LaO₃Y (P3̄m1, no. 164), at 5 GPa by evGW@r2SCAN → computed energy band gap 6.15 eV
ordered Nb₀.₅Ta₀.₅W₂ (Cmmm, no. 65) by DFT (r2SCAN) → computed energy band gap 0.00 eV
GeLi₂Se₃ (Cc, no. 9) by DFT (r2SCAN) → average of the 4 shortest interatomic distances from the Li site 2.564 Å
Au₄CaSrY₂Zn₄ (C2/m, no. 12), biaxially strained by -1.2% in the (001) plane by DFT (r2SCAN) → distance from zinc to the furthest atom in its first coordination sphere 2.628 Å, strain along the (001) plane normal 1.254 %
CoRuSi₃V (R3m, no. 160), biaxially strained by -1% in the (0001) plane by DFT (r2SCAN) → average volume per atom 13.8 Å3/atom
Ir₂Mg₄Sc₃Y (Amm2, no. 38), biaxially strained by -2.25% in the (010) plane, cell otherwise fixed by DFT-PBEsol → frequency of the lowest Γ-point optical mode (negative values denote imaginary frequencies) 98.37 cm^-1
H₆RhY (R3̄m, no. 166) by hybrid DFT (HSE06) → computed energy band gap 1.90 eV
Ru₄TaTi₃ (Pmmm, no. 47) by hybrid DFT (HSE06) (remark: doubtful: it includes the strain energy of another functional's geometry) → formation energy per atom -0.90 eV per atom